Computed values

optB88-vdW//r2SCAN+rVV10 run on a-HfO2 with a surface OH coverage of 6.7 per nm², reaction O-[C3H9Si]* + Hf(NO3)4 → O-Hf(NO3)3* + [C3H9Si]NO3 at a full inhibitor layer of (dimethylamino)trimethylsilane (bound by SiMe3(NMe2) + H* → SiC3H9* + C2H7N; 2.5 per nm²), less one molecule per cell,, 1.19 nm² cell (remark: not checked against measurements; one patch of a glass that a learned potential made) finished: transition-state energy relative to the separated reactants = -0.26 eV, activation energy from the adsorbed state = 1.88 eV, E(adsorbed products) − E(separated reactants) = -0.81 eV, reaction energy including product desorption, relative to the separated reactants = -0.16 eV